With HISS, we obtain for monoclinic AgOF in C2/m, no. 12 (remark: doubtful) a calculated bandgap energy of 1.18 eV.
With PBEsol, we obtain for a Sb_{Co} center in cubic Co in Fm-3m, no. 225 (1-in-27 replacement) a mean density of states in a window of roughly ±0.4 eV centred on E_F of 1.121 states/eV per atom, a spin polarisation in the vicinity of the Fermi level of -58.14 %, a M_tot per cell of 40.1 μ_B and a maximum atom-resolved spin moment of 1.689 μ_B.
With SCAN, we obtain for monoclinic Al3Ga2N3As2 in C2, no. 5 (remark: doubtful: it includes the strain energy of another functional's geometry) an excess enthalpy over a mechanical mixture of C2 Ga5N3As2 and C2 Al5N3As2 of 33.56 meV atom⁻¹.
Calculations on the (11-20) surface of Mg2HgZnTe4 in P3m1 (6.7 Å film) with r2SCAN yield an EA of 3.50 eV.
With PBEsol, we obtain for a sheet of Pt2SSe3 (remark: doubtful) an E_vac − E_VBM of 5.95 eV.
Calculations on Cs2ZnSnSe4 in I-42m with PET-OMat-S (machine-learned potential) yield an elastic constant C44 of 6.38 GPa, a Γ-point frequency of the computational cell's topmost phonon branch of 233.0 1/cm, a Poisson's ratio ν_H in the Hill approximation of 0.264, a polycrystalline longitudinal elastic wave velocity v_l of 2.505 km/s, an aggregate shear-wave velocity V_S of 1.419 km/s and a θ_D from the mean sound velocity of 144.9 K.
Calculations on a Ta_{Sc} center in tetragonal CaScTiPt2 in I-4m2, no. 119 (1-in-5 replacement) with BEEF-vdW yield a mean density of states in a window of roughly ±0.4 eV centred on E_F of 0.758 states/eV per atom.
With rVV10, we obtain for monoclinic SnFBr in P21/m, no. 11 a volume per atom of 26.0 Å^3/atom.
With r²SCAN+SOC, we obtain for a Hf_{Ta} center (site 4 of 4) in trigonal Ta4Cr2C3 in P3m1, no. 156 (1-in-16 replacement) a mean density of states in a window of roughly ±0.4 eV centred on E_F of 0.419 states/eV per atom.
Calculations on Bi substituting for P (4-fold site) in ThCo2P2 in P4/nmm (1 in 12) with r2SCAN yield a lattice parameter a of 4.082 Å, a unit cell dimension c of 9.117 Å, a ⟨d⟩ from the doped site to its 4 NNs of 2.469 Å and a ΔV_atom/V_atom of 3.491 %.
With r2SCAN, we obtain for a Tl_{Al} center in tetragonal Sr2Pd4Zn3Al in P-4m2, no. 115 (1-in-4 replacement) a substitutional energy of 0.81 eV.
With r2SCAN, we obtain for an Al_{B} center (6-fold site) in hexagonal Nb7Ru6B8 in P6/m, no. 175 (1-in-16 replacement) a mean density of states in a window of roughly ±0.4 eV centred on E_F of 0.402 states/eV per atom.
Calculations on a monoclinic HfO2(100) slab in C2/m, no. 12 (10.3 Å slab) with OFR2 (remark: doubtful: it includes the strain energy of another functional's geometry) yield a γ_surf of 1.18 J/m^2.
Calculations on an In_{Sn} center in orthorhombic BaAu2SnS4 in C2221, no. 20 (1-in-4 replacement) with PET-MAD-S 1.6 (machine-learned potential) yield a substitutional energy of -0.36 eV.
Calculations on an orthorhombic BaZnCl4(001) slab in Pbcn, no. 60 (10.2 Å slab) with PBEsol+U (remark: doubtful: it includes the strain energy of another functional's geometry) yield a γ_surf of 0.19 J/m^2.
Calculations on rhombohedral Co5Pt2Pd in R3m, no. 160 with PET-OMat-S (machine-learned potential) yield an elastic constant C44 of 78.39 GPa and a Poisson's ratio ν_H in the Hill approximation of 0.287.